Calculated properties

| Formula | System | Functional | Remark | Result |
|---|---|---|---|---|
| Si(100)-(2×1), with one H on each dimer atom | reaction Si-H* + SiH4 → Si-SiH3* + H2, 1.18 nm² cell, gas at 10 Pa | transition-state theory on r²SCAN+rVV10 | this method missed its lab check on sticking probabilities; with estimated vibrations | base-10 logarithm of the per-site net rate in s⁻¹ at 150 °C, assuming no competing reactions -25.1; base-10 logarithm of the per-site net rate in s⁻¹ at 250 °C, assuming no competing reactions -19.9; base-10 logarithm of the per-site net rate in s⁻¹ at 350 °C, assuming no competing reactions -16.3; base-10 logarithm of the per-site net rate in s⁻¹ at 450 °C, assuming no competing reactions -13.7 |
| bare (110) face of tungsten | reaction [C2H3O2]* + AlMe3 → Me* + [C2H3O2]AlMe2* (AlMe3 = trimethylaluminium) at a full inhibitor layer of acetic acid (bound by AcOH → C2H3O2* + ½ H2; 7.4 per nm²), cell footprint 1.48 nm², gas pressure set to 10 Pa | transition-state theory on optB88-vdW//r²SCAN+rVV10 | not checked against measurements; from a constrained structure, not a true saddle; the product can fall back, so it assumes a further step that takes 1 s; the top may be a constrained point on the way into the layer; with estimated vibrations | base-10 logarithm of the per-site net rate in s⁻¹ at 150 °C, assuming no competing reactions -22.5; base-10 logarithm of the per-site net rate in s⁻¹ at 250 °C, assuming no competing reactions -20.8; base-10 logarithm of the per-site net rate in s⁻¹ at 350 °C, assuming no competing reactions -19.8 |
| methylated amorphous SiO2 (a model of SiOCH), with 2.8 Si-CH3 and 1.4 OH per nm² | reaction O-H* + SiMe2Cl2 → O-SiMe2Cl* + HCl (SiMe2Cl2 = dichlorodimethylsilane), 1.45 nm² cell, gas at 10 Pa | transition-state theory on rev-vdW-DF2//r²SCAN+rVV10 | this method missed its lab check on sticking probabilities; one patch of a glass that a learned potential made; the slab may have a lower form | base-10 logarithm of the per-site net rate in s⁻¹ at 150 °C, assuming no competing reactions -8.1; base-10 logarithm of the per-site net rate in s⁻¹ at 250 °C, assuming no competing reactions -6.7; base-10 logarithm of the per-site net rate in s⁻¹ at 350 °C, assuming no competing reactions -5.7; base-10 logarithm of the per-site net rate in s⁻¹ at 450 °C, assuming no competing reactions -5.0 |
| clean (100) surface of TiN | reaction Ru(chd)(CO)3 → Ru(chd)(CO)2* + CO* (Ru(chd)(CO)3 = tricarbonyl(1,3-cyclohexadiene)ruthenium) at a full inhibitor layer of acetic acid (bound by AcOH → C2H3O2* + ½ H2; 5.6 per nm²), cell footprint 1.78 nm², gas pressure set to 10 Pa | transition-state theory on optB88-vdW//r²SCAN+rVV10 | not checked against measurements; from a constrained structure, not a true saddle; its electronic state is in doubt; the final products' energy is unknown; with estimated vibrations | base-10 logarithm of the per-site net rate in s⁻¹ at 150 °C, assuming no competing reactions -39.7; base-10 logarithm of the per-site net rate in s⁻¹ at 250 °C, assuming no competing reactions -32.6; base-10 logarithm of the per-site net rate in s⁻¹ at 350 °C, assuming no competing reactions -27.8 |